Simulation summary

According to transition-state theory on HSE06-D3(BJ)//r2SCAN+rVV10, Mo(CO)6 adsorbed on a full inhibitor layer of trimethoxy(propyl)silane (bound by Si(nPr)(OMe)3 + H* → SiC5H13O2* + CH4O; 2.8 per nm²), less one molecule per cell, on amorphous SiO2 with 4.1 OH per 100 Å² of surface (1.45 nm² supercell) (remark: not checked against measurements; one patch of a glass that a learned potential made; the slab has a lower form; with estimated vibrations) has a Arrhenius activation energy of molecular desorption (250 °C) of 0.63 eV, a log10 of the rate constant of molecular desorption in s⁻¹ (150 °C) of 8.8, a log10 of the rate constant of molecular desorption in s⁻¹ (250 °C) of 10.3 and a log10 of the rate constant of molecular desorption in s⁻¹ (350 °C) of 11.3.